DFT results

Fe1 K1 Na1 O3 (#15) was studied in r2SCAN+U, where its mean Bader basin volume (K) equals 18.2 Å³, its mean Bader basin volume (Na) equals 8.2 Å³, its mean Bader basin volume (Fe) equals 8.2 Å³ and its mean Bader basin volume (O) equals 15.5 Å³. Within r2SCAN meta-GGA, ErCr4Al8 (I4/mmm) is found to have a mean Bader basin volume (Er) of 16.7 Å³, a mean Bader basin volume (Cr) of 16.8 Å³ and a mean Bader basin volume (Al) of 15.7 Å³. Within r2SCAN meta-GGA, Eu1 Hf1 S3 (#62) is found to have a mean Bader basin volume (Eu) of 19.3 Å³, a mean Bader basin volume (Hf) of 12.3 Å³ and a mean Bader basin volume (S) of 27.1 Å³. Within r2SCAN meta-GGA, Ce2 Rh3 Si5 (#72) is found to have a mean Bader basin volume (Ce) of 18.9 Å³, a mean Bader basin volume (Rh) of 19.4 Å³ and a mean Bader basin volume (Si) of 14.6 Å³. In1 Sc2 (#194) was studied in r2SCAN meta-GGA, where its mean Bader basin volume (Sc) equals 14.5 Å³ and its mean Bader basin volume (In) equals 40.0 Å³. K2Sn2Se5 (C2/c) was studied in r2SCAN+rVV10, where its mean Bader basin volume (K) equals 21.9 Å³, its mean Bader basin volume (Sn) equals 19.3 Å³ and its mean Bader basin volume (Se) equals 36.9 Å³. Within r2SCAN meta-GGA, Ca6 H1 N1 Si2 (#14) is found to have a mean Bader basin volume (Ca) of 15.1 Å³, a mean Bader basin volume (Si) of 49.6 Å³, a mean Bader basin volume (N) of 18.2 Å³ and a mean Bader basin volume (H) of 13.3 Å³. Al2 Pr1 Si2 (#164) was studied in r2SCAN meta-GGA, where its mean Bader basin volume (Pr) equals 21.8 Å³, its mean Bader basin volume (Al) equals 8.7 Å³ and its mean Bader basin volume (Si) equals 33.7 Å³. Au1 Sb2 Sc6 (#189) was studied in r2SCAN meta-GGA, where its mean Bader basin volume (Sc) equals 14.1 Å³, its mean Bader basin volume (Au) equals 40.3 Å³ and its mean Bader basin volume (Sb) equals 41.0 Å³. RhPd2Ag (R-3m) was studied in r2SCAN meta-GGA, where its mean Bader basin volume (Rh) equals 14.8 Å³, its mean Bader basin volume (Pd) equals 15.4 Å³ and its mean Bader basin volume (Ag) equals 15.4 Å³. Ca1 Pt1 Zn2 (#62) was studied in r2SCAN meta-GGA, where its mean Bader basin volume (Ca) equals 14.1 Å³, its mean Bader basin volume (Pt) equals 27.0 Å³ and its mean Bader basin volume (Zn) equals 17.5 Å³. As4 Cr1 La2 Pd3 (#115) was studied in r2SCAN meta-GGA, where its mean Bader basin volume (La) equals 22.1 Å³, its mean Bader basin volume (Cr) equals 14.1 Å³, its mean Bader basin volume (Pd) equals 19.1 Å³ and its mean Bader basin volume (As) equals 20.8 Å³. N3 P1 Ti4 (#194) was studied in r2SCAN meta-GGA, where its mean Bader basin volume (Ti) equals 8.2 Å³, its mean Bader basin volume (P) equals 18.4 Å³ and its mean Bader basin volume (N) equals 11.6 Å³. Within r2SCAN+U+rVV10, C4H12N2O6V2 (#14) is found to have a mean Bader basin volume (N) of 10.7 Å³, a mean Bader basin volume (H) of 4.3 Å³, a mean Bader basin volume (V) of 7.8 Å³, a mean Bader basin volume (C) of 7.8 Å³ and a mean Bader basin volume (O) of 17.7 Å³. Ag1 Bi4 La2 (#115) was studied in r2SCAN+rVV10, where its mean Bader basin volume (La) equals 24.1 Å³, its mean Bader basin volume (Ag) equals 22.8 Å³ and its mean Bader basin volume (Bi) equals 36.2 Å³. Within r2SCAN meta-GGA, Ca1 Cu3 Ga2 (#191) is found to have a mean Bader basin volume (Ca) of 13.6 Å³, a mean Bader basin volume (Cu) of 16.4 Å³ and a mean Bader basin volume (Ga) of 16.4 Å³. Within r2SCAN+rVV10, K3Bi3NpS8 (R-3m) is found to have a mean Bader basin volume (K) of 21.5 Å³, a mean Bader basin volume (Bi) of 22.1 Å³, a mean Bader basin volume (Np) of 19.1 Å³ and a mean Bader basin volume (S) of 32.9 Å³. Cu2 H6 Mg1 Sr1 (#15) was studied in r2SCAN meta-GGA, where its mean Bader basin volume (Sr) equals 17.9 Å³, its mean Bader basin volume (Mg) equals 5.9 Å³, its mean Bader basin volume (Cu) equals 15.9 Å³ and its mean Bader basin volume (H) equals 8.5 Å³. Mn8 Nb3 Zr1 (#8) was studied in r2SCAN meta-GGA, where its mean Bader basin volume (Zr) equals 14.7 Å³, its mean Bader basin volume (Nb) equals 17.0 Å³ and its mean Bader basin volume (Mn) equals 14.5 Å³. K3 O6 Pa1 Sr2 (#12) was studied in r2SCAN meta-GGA, where its mean Bader basin volume (K) equals 19.9 Å³, its mean Bader basin volume (Sr) equals 17.3 Å³, its mean Bader basin volume (Pa) equals 16.1 Å³ and its mean Bader basin volume (O) equals 17.3 Å³. Within r2SCAN meta-GGA, O1 Pd2 Sr6 (#14) is found to have a mean Bader basin volume (Sr) of 26.2 Å³, a mean Bader basin volume (Pd) of 56.5 Å³ and a mean Bader basin volume (O) of 18.5 Å³. Within r2SCAN meta-GGA, Ni1 Rh1 Sn2 (#58) is found to have a mean Bader basin volume (Ni) of 14.3 Å³, a mean Bader basin volume (Rh) of 19.3 Å³ and a mean Bader basin volume (Sn) of 19.6 Å³. Bi2 Na3 Se6 V1 (#12) was studied in r2SCAN+rVV10, where its mean Bader basin volume (Na) equals 9.7 Å³, its mean Bader basin volume (Bi) equals 23.0 Å³, its mean Bader basin volume (V) equals 11.4 Å³ and its mean Bader basin volume (Se) equals 34.7 Å³. Ca1 Ga4 Mg3 (#123) was studied in r2SCAN meta-GGA, where its mean Bader basin volume (Ca) equals 13.8 Å³, its mean Bader basin volume (Mg) equals 7.0 Å³ and its mean Bader basin volume (Ga) equals 31.0 Å³. Ag1 Rh1 S3 Sn1 (#63) was studied in r2SCAN meta-GGA, where its mean Bader basin volume (Ag) equals 24.2 Å³, its mean Bader basin volume (Rh) equals 14.2 Å³, its mean Bader basin volume (Sn) equals 21.0 Å³ and its mean Bader basin volume (S) equals 22.0 Å³. Within r2SCAN meta-GGA, Ag1 O8 W2 Y1 (#13) is found to have a mean Bader basin volume (Ag) of 16.8 Å³, a mean Bader basin volume (Y) of 12.3 Å³, a mean Bader basin volume (W) of 9.2 Å³ and a mean Bader basin volume (O) of 13.2 Å³. Cl4 Fr1 K1 Mn1 (#11) was studied in r2SCAN+U+rVV10, where its mean Bader basin volume (Fr) equals 42.8 Å³, its mean Bader basin volume (K) equals 21.5 Å³, its mean Bader basin volume (Mn) equals 13.4 Å³ and its mean Bader basin volume (Cl) equals 34.8 Å³. Within r2SCAN meta-GGA, Ag1 Au1 La1 Y1 (#216) is found to have a mean Bader basin volume (La) of 22.6 Å³, a mean Bader basin volume (Y) of 17.5 Å³, a mean Bader basin volume (Ag) of 28.6 Å³ and a mean Bader basin volume (Au) of 32.9 Å³. Cs2Ge3Br8 (C2/m) was studied in r2SCAN+rVV10, where its mean Bader basin volume (Cs) equals 39.2 Å³, its mean Bader basin volume (Ge) equals 18.0 Å³ and its mean Bader basin volume (Br) equals 39.1 Å³. K1 S8 Sb5 (#7) was studied in r2SCAN+rVV10, where its mean Bader basin volume (K) equals 20.7 Å³, its mean Bader basin volume (Sb) equals 22.9 Å³ and its mean Bader basin volume (S) equals 28.3 Å³. C26H32N2O13 (#5) was studied in r2SCAN+rVV10, where its mean Bader basin volume (C) equals 8.5 Å³, its mean Bader basin volume (H) equals 5.6 Å³, its mean Bader basin volume (O) equals 16.7 Å³ and its mean Bader basin volume (N) equals 13.5 Å³. Within r2SCAN meta-GGA, Cu1 In1 Mg1 Ti1 (#99) is found to have a mean Bader basin volume (Mg) of 6.5 Å³, a mean Bader basin volume (Ti) of 12.5 Å³, a mean Bader basin volume (Cu) of 22.7 Å³ and a mean Bader basin volume (In) of 28.8 Å³.